Simulation summary

Hg4Sc3Hf6N8 in P-3m1 by r2SCAN meta-GGA -> formation energy per atom -1.59 eV atom⁻¹
Sn<sub>3</sub>O<sub>2</sub>F<sub>2</sub> in P2<sub>1</sub>/c by r2SCAN+rVV10 -> formation energy per atom -1.85 eV atom⁻¹
GeIrSe in P2<sub>1</sub>/c by r2SCAN meta-GGA -> formation energy per atom -0.44 eV atom⁻¹
ScCa<sub>15</sub>TlSi<sub>7</sub>O<sub>32</sub> in Pm by PBE0 -> formation energy per atom -3.06 eV atom⁻¹